BaSiP<sub>2</sub> (C2/c) (light: sun, lifetime: 1, gap: HSE06, bands: semilocal) was studied in HSE06, with r2SCAN's spin-orbit correction, where its calculated band gap E<sub>g</sub> in the photovoltaic cell equals 1.43 eV.